Computed values

compound  system  theory  remark  result
bare Cu(111) surface  reaction Hf(NEtMe)4 → Hf(NEtMe)3* + NEtMe* (Hf(NEtMe)4 = tetrakis(ethylmethylamido)hafnium) at a full inhibitor layer of butanethiol (bound by BuSH → C4H9S* + ½ H2; 6.1 per nm²), less one molecule per cell,, 1.48 nm² cell, gas at 10 Pa  transition-state theory on rev-vdW-DF2//r2SCAN+rVV10  not checked against measurements; a surface atom is drawn up, over an unknown barrier; from a constrained structure, not a true saddle; the final products' energy is unknown; with estimated vibrations  log10 of the net rate per site in s⁻¹, ignoring competing reactions (150 °C) -43.8; log10 of the net rate per site in s⁻¹, ignoring competing reactions (250 °C) -36.5; log10 of the net rate per site in s⁻¹, ignoring competing reactions (350 °C) -31.6
gas-phase ion-pair formation e⁻ + GeH(NMe2)2 → Ge(NMe2)2⁺ + H⁻ + e⁻  -  ωB97M-V//ωB97X-D3(BJ)  not checked against measurements  thermochemical threshold energy at 0 K 7.85 eV
a-In-Ga-Zn-O (In:Ga:Zn = 10:1:1) containing an H_i defect  177-atom sample no. 2  HSE06 hybrid DFT  a learned potential made the glass; the activation energy is too high, to judge by measurements  long-range migration barrier from the deepest site (charge +1) 1.72 eV
aqueous-phase reaction in which HO2⁻ oxidizes the Ge-Ge bond of the germanium model cluster GeH(OH)2-GeH3  3 further explicit waters, etchant at 1 mol/L, multistep oxidation  LC-ωPBE-D3(BJ)/SMD//B3LYP-D4  this method missed its lab check; ωB97M-V's barriers for Ge and SiGe are far above those from measured etch rates  Gibbs energy barrier at 25 °C (largest rise from the reactants or any minimum reached first) 112.2 kJ/mol; log10 of the Eyring rate per bond in s⁻¹ (25 °C, 1 mol/L of etchant) -6.9